First-principles data

formula & case & method & remark & Ru 3d5/2 binding energy (referenced to the Fermi level, calibrated to one measured line) [eV] & Ru 3d5/2 binding energy shift relative to the substrate peak [eV] & initial-state contribution to the Ru 3d5/2 core-level shift relative to the substrate peak [eV] & Ru 3d5/2 core-level shift from the substrate line (final-state part only) [eV] \\
\hline
adsorbate-free Ru (0001) facet & surface Ru atom (bonded to 9 Ru, and to 2 C of the adsorbate; level with the adsorbate-free surface's top heavy atom; one of 3 alike) beside intact adsorbed NiCp2, 0.99 nm⁻² coverage & r²SCAN ΔSCF on r²SCAN+rVV10 geometries & its lab check passed, but had no case like this; partly dissociated, with a bond stretched by over 18% & 279.69 & -0.30 & -0.27 & -0.03 \\